Computed values

With r2SCAN, we obtain for the $\mathrm{Ca_{Zr}}$-$\mathrm{Hf_{Zr}}$ complex in monoclinic ZrO$_2$ (No. 14) a binding energy (positive if they attract) (Ca_Zr(-2) + Hf_Zr(0) → Ca_Zr–Hf_Zr(-2)) of 0.03 eV.
Calculations on the $\mathrm{Li_{Al}}$-$\mathrm{Mg_{Al}}$ complex in wurtzite AlN (No. 186) with HSE06 yield a binding energy (positive if they attract) (Li_Al(+1) + Mg_Al(0) → Li_Al–Mg_Al(+1)) of 0.34 eV, a binding energy (positive if they attract) (Li_Al(0) + Mg_Al(0) → Li_Al–Mg_Al(0)) of 0.47 eV, a binding energy (positive if they attract) (Li_Al(0) + Mg_Al(-1) → Li_Al–Mg_Al(-1)) of 0.22 eV, a binding energy (positive if they attract) (Li_Al(-1) + Mg_Al(-1) → Li_Al–Mg_Al(-2)) of -0.27 eV and a binding energy (positive if they attract) (Li_Al(-2) + Mg_Al(-1) → Li_Al–Mg_Al(-3)) of -1.17 eV.
With r2SCAN, we obtain for the $\mathrm{Ta_{Hf}}$-$\mathrm{Y_{Hf}}$ complex in ferroelectric orthorhombic HfO$_2$ (remark: some electrons of Ta_Hf–Y_Hf(-6) may be the host's own; Ta_Hf–Y_Hf(-6) may not be converged; some electrons of Ta_Hf(-5) may be the host's own; Ta_Hf(-5) may not be converged) a binding energy (positive if they attract) (Ta_Hf(-5) + Y_Hf(-1) → Ta_Hf–Y_Hf(-6)) of -0.36 eV.
Calculations on the $\mathrm{Ag_{Zn}}$-$\mathrm{Mg_{Zn}}$ complex in wurtzite ZnO (No. 186) with HSE06 yield a binding energy (positive if they attract) (Fermi level at the valence band's top) of 0.01 eV, a binding energy (positive if they attract) (Fermi level at mid-gap) of 0.03 eV, a binding energy (positive if they attract) (Fermi level at the conduction band's bottom) of 0.03 eV and a binding energy (positive if they attract) (between neutral defects) of 0.01 eV.
Calculations on the $\mathrm{B_{Si}}$-$\mathrm{O_{i}}$ complex in 4H-SiC (No. 186) with HSE06 (remark: B_Si–O_i(+1) can rearrange into a lower defect; B_Si–O_i can rearrange into a lower defect) yield a binding energy (positive if they attract) (B_Si(0) + O_i(+1) → B_Si–O_i(+1)) of 2.27 eV.
With PBE0, we obtain for C on O's site next to F on O's site in alpha-quartz SiO2 (P3221) (remark: C_O–F_O(+1) has rearranged away from the named sites) a binding energy (positive if they attract) (C_O(0) + F_O(+1) → C_O–F_O(+1)) of 0.57 eV.
Calculations on the $\mathrm{C_{O}}$-$\mathrm{H_{i}}$ complex in cubic In$_2$O$_3$ with r2SCAN (remark: C_O–H_i(+7) may not be converged; C_O(+6) may not be converged) yield a binding energy (positive if they attract) (C_O(+6) + H_i(+1) → C_O–H_i(+7)) of -1.52 eV.
With HSE06, we obtain for C on N's site next to Zn on Ga's site in wurtzite GaN (P63mc) a binding energy (positive if they attract) (C_N(0) + Zn_Ga(-1) → C_N–Zn_Ga(-1)) of 0.46 eV and a binding energy (positive if they attract) (C_N(-1) + Zn_Ga(-1) → C_N–Zn_Ga(-2)) of -0.85 eV.
Calculations on the $\mathrm{F_{O}}$-$\mathrm{Ge_{Ga}}$ complex in beta-Ga$_2$O$_3$ (No. 12) with r2SCAN yield a binding energy (positive if they attract) (F_O(+1) + Ge_Ga(+1) → F_O–Ge_Ga(+2)) of -0.87 eV.
Calculations on the $\mathrm{Sr_{Hf}}$-$\mathrm{W_{Hf}}$ complex in ordered Hf$_{0.5}$Zr$_{0.5}$O$_2$ (No. 7) (an ordered alloy) with r2SCAN (remark: the host may rearrange around Sr_Hf–W_Hf(+3); the host may rearrange around Sr_Hf(+1)) yield a binding energy (positive if they attract) (Sr_Hf(+1) + W_Hf(+2) → Sr_Hf–W_Hf(+3)) of 0.20 eV.
Calculations on Ge on Si's site next to Mg on Si's site in beta-Si3N4 (P63/m) with HSE06 (remark: the host may rearrange around Ge_Si–Mg_Si(+1)) yield a binding energy (positive if they attract) (Ge_Si(0) + Mg_Si(0) + h⁺ → Ge_Si–Mg_Si(+1)) of 0.15 eV.
With HSE06, we obtain for the $\mathrm{C_{S}}$-$\mathrm{Ta_{Mo}}$ complex in 2H-MoS$_2$ (No. 194) a binding energy (positive if they attract) (C_S(0) + Ta_Mo(-1) → C_S–Ta_Mo(-1)) of -0.18 eV and a binding energy (positive if they attract) (C_S(-1) + Ta_Mo(-1) → C_S–Ta_Mo(-2)) of -0.74 eV.